First-principles data

According to PBE, KNaCl2 (P-3m1) (-0.75% biaxial strain in the (0001) plane) has an out-of-plane strain normal to (0001) of 0.364 %.
According to PBE, Ge2BiSb3Te8 (R3m) (+1% biaxial strain in the (0001) plane) has an out-of-plane strain normal to (0001) of -1.103 %.
According to PBEsol, Mg2GeSiO6 (R3) (-0.5% biaxial strain in the (0001) plane) has an out-of-plane strain normal to (0001) of 0.259 %.
At the PBEsol level, WMoSi2C4 (P3m1) (+0.5% biaxial strain in the (0001) plane) shows an out-of-plane strain normal to (0001) of -0.306 %.